We ran DFT (r2SCAN) on La3RuN4S(111) surface (space group No. 62) and found that its surface energy is 0.86 J m⁻².
When Gd4Ti3O12(01-1) surface (space group No. 2) is calculated with DFT (r2SCAN), the surface energy is 1.20 J m⁻².
When La2TaNbO2N4(001) surface (space group No. 31) is calculated with DFT (r2SCAN), the surface energy is 1.53 J m⁻².
When Fe5Co3(211) surface (space group No. 229) is calculated with DFT (r2SCAN), the surface energy is 2.91 J m⁻².